At the r2SCAN on r2SCAN+rVV10 geometries level, a C atom (in C8H13HfO; bonded to 3 H and O) of the adsorbed product of the step O-H* + Hf(MeCp)2Me(OMe) → O-Hf(MeCp)Me(OMe)* + MeCpH on α-cristobalite SiO2(101) with 4.9 single silanols per nm² (coverage 0.61 per nm²) (remark: the product may have lower forms) shows a ground-state Bader charge of C of 0.49 e, a Bader charge of C with the core hole (hole charge included) of -0.53 e and a number of electrons gained by the adsorbate on core-hole formation from Bader analysis, which overestimates the charge transfer of 0.07.